Calculated properties

* intermetallic V$_{12}$Al$_3$Sn in Fm-3: r2SCAN D$_{calc}$ 5.986 g cm⁻³, average nearest-neighbour interatomic distance 2.470 Å, cell parameter a 9.654 Å, mean interatomic distance between tin and its 12 nearest neighbouring atoms 2.789 Å, mean interatomic distance between aluminum and its 12 nearest neighbouring atoms 2.670 Å